amorphous Ga-Zn oxide (Ga:Zn = 1:2), Zn atom (bonded to 4 O; 3.45 Å from the defect) at interstitial H (charge +1; as a hydroxyl; nearest metals Ga at 2.5 Å, Zn at 2.6 Å, Zn at 2.7 Å, Ga at 2.8 Å and Zn at 3.0 Å)
functional: HSE06 on r2SCAN geometries
remark: such values missed their lab check; a learned potential made the glass; includes a lasting rearrangement of the glass
⁶⁷Zn quadrupolar coupling constant C_Q: -17.6 MHz

a-InZnO (In:Zn = 1:1), Zn atom (bonded to 4 O; 3.74 Å from the defect) at an O vacancy holding two H (charge 0; as two H on metals; the missing O was bonded to 3 In and 1 Zn; nearest metals Zn at 1.9 Å, In at 2.1 Å, In at 2.2 Å, In at 2.8 Å and In at 3.0 Å)
functional: HSE06 on r2SCAN geometries
remark: such values missed their lab check; a learned potential made the glass
⁶⁷Zn quadrupolar coupling constant C_Q: 28.1 MHz

amorphous In-Ga-Zn oxide (In:Ga:Zn = 5:1:6), Zn atom (bonded to 4 O; 2.09 Å from the defect) at an O vacancy (charge +2; the missing O was bonded to 4 Zn; nearest metals Zn at 2.0 Å, Zn at 2.1 Å, Zn at 2.1 Å, Zn at 2.3 Å and Ga at 3.3 Å)
functional: LAK on r2SCAN geometries
remark: such values missed their lab check; a learned potential made the glass
⁶⁷Zn quadrupolar coupling constant C_Q: 28.1 MHz

amorphous In-Ga-Zn oxide (In:Ga:Zn = 1:3:6), Zn atom (bonded to 5 O; to 4 O without the defect; 2.28 Å from the defect) at an O vacancy (charge +2; the missing O was bonded to 1 In and 3 Zn; nearest metals Zn at 2.2 Å, Zn at 2.2 Å, Zn at 2.3 Å, In at 2.4 Å and Zn at 3.0 Å)
functional: r2SCAN meta-GGA
remark: such values missed their lab check; a learned potential made the glass; includes a lasting rearrangement of the glass
⁶⁷Zn quadrupolar coupling constant C_Q: 13.5 MHz
asymmetry parameter of the nuclear quadrupole interaction: 0.45

a-GaZnO (Ga:Zn = 2:1), Zn atom (bonded to 4 O; 3.89 Å from the defect) at an O vacancy holding one H (charge +1; as H on metal; the missing O was bonded to 2 Ga and 1 Zn; nearest metals Ga at 1.6 Å, Zn at 2.4 Å, Ga at 2.4 Å, Ga at 3.1 Å and Ga at 3.1 Å)
functional: LAK on r2SCAN geometries
remark: such values missed their lab check; a learned potential made the glass
⁶⁷Zn quadrupolar coupling constant C_Q: 26.4 MHz

a-InZnO (In:Zn = 1:3), Zn atom (bonded to 4 O; 3.42 Å from the defect) at an O vacancy holding one H (charge -1; as H on metal; the missing O was bonded to 2 In and 2 Zn; nearest metals Zn at 1.9 Å, In at 1.9 Å, Zn at 2.1 Å, In at 2.4 Å and Zn at 2.7 Å)
functional: HSE06 on r2SCAN geometries
remark: such values missed their lab check; a learned potential made the glass; it may ionize in a larger cell; metals trap two of the electrons, and in HSE06 such forms are almost never as stable as charge +1
⁶⁷Zn quadrupolar coupling constant C_Q: 16.8 MHz

amorphous In-Ga-Zn-O (In:Ga:Zn = 4:2:3), Zn atom (bonded to 4 O; 3.40 Å from the defect) at an O vacancy holding two H (charge 0; as two H on metals; the missing O was bonded to 1 In, 1 Ga and 2 Zn; nearest metals Ga at 1.6 Å, Zn at 1.9 Å, In at 2.5 Å, Zn at 2.7 Å and Zn at 3.4 Å)
functional: r2SCAN meta-GGA
remark: such values missed their lab check; a learned potential made the glass
⁶⁷Zn quadrupolar coupling constant C_Q: 8.3 MHz
asymmetry parameter of the nuclear quadrupole interaction: 0.28

amorphous In-Ga-Zn oxide (In:Ga:Zn = 1:4:1), Zn atom (bonded to 4 O; 3.87 Å from the defect) at an O vacancy (charge 0; the missing O was bonded to 1 In and 2 Ga; nearest metals In at 1.2 Å, Ga at 1.6 Å, Ga at 3.2 Å, Ga at 3.3 Å and Ga at 3.4 Å)
functional: HSE06 on r2SCAN geometries
remark: such values missed their lab check; a learned potential made the glass; includes a lasting rearrangement of the glass
⁶⁷Zn quadrupolar coupling constant C_Q: 28.5 MHz

amorphous In-Ga-Zn-O (In:Ga:Zn = 1:1:4), Zn atom (bonded to 4 O; 2.85 Å from the defect) at an O vacancy (charge 0; the missing O was bonded to 1 In and 2 Zn; nearest metals Zn at 1.6 Å, Zn at 1.7 Å, In at 1.8 Å, Zn at 2.8 Å and In at 3.0 Å)
functional: LAK on r2SCAN geometries
remark: such values missed their lab check; a learned potential made the glass
⁶⁷Zn quadrupolar coupling constant C_Q: -15.4 MHz

a-InZnO (In:Zn = 1:5), Zn atom (bonded to 4 O; 3.52 Å from the defect) at an O vacancy holding two H (charge +2; as one H on metal and a hydroxyl; the missing O was bonded to 4 Zn; nearest metals Zn at 1.9 Å, Zn at 2.0 Å, Zn at 2.2 Å, Zn at 2.4 Å and Zn at 2.7 Å)
functional: LAK on r2SCAN geometries
remark: such values missed their lab check; a learned potential made the glass
⁶⁷Zn quadrupolar coupling constant C_Q: 18.2 MHz

amorphous In-Zn oxide (In:Zn = 2:1), Zn atom (bonded to 5 O; 3.08 Å from the defect) at an O vacancy holding one H (charge -1; as H on metal; the missing O was bonded to 4 In; nearest metals In at 2.0 Å, In at 2.2 Å, In at 2.3 Å, In at 2.6 Å and Zn at 3.5 Å)
functional: LAK on r2SCAN geometries
remark: such values missed their lab check; a learned potential made the glass; it may ionize in a larger cell; metals trap two of the electrons, and in HSE06 such forms are almost never as stable as charge +1
⁶⁷Zn quadrupolar coupling constant C_Q: 23.3 MHz

amorphous In-Ga-Zn-O (In:Ga:Zn = 3:1:2), Zn atom (bonded to 4 O; 2.89 Å from the defect) at an O vacancy with one H 2.8 Å away (charge -1; as H on metal; the missing O was bonded to 1 In, 1 Ga and 2 Zn; the metals nearest to the vacant site are Ga at 1.5 Å, In at 1.8 Å, Zn at 2.7 Å, Zn at 2.9 Å and Zn at 3.0 Å)
functional: LAK on r2SCAN geometries
remark: such values missed their lab check; a learned potential made the glass; it may ionize in a larger cell; metals trap two of the electrons, and in HSE06 such forms are almost never as stable as charge +1; the sign means little, as η is near 1
⁶⁷Zn quadrupolar coupling constant C_Q: -13.2 MHz